DFT results

formula	symmetry	case	functional	lowest optical phonon frequency at Γ (imaginary shown as negative) [1/cm]
monoclinic ordered Ta0.25Nb0.75P	C2, No. 5	-1.5% (001) biaxial strain	PET-OMat-S (machine-learned potential)	134.8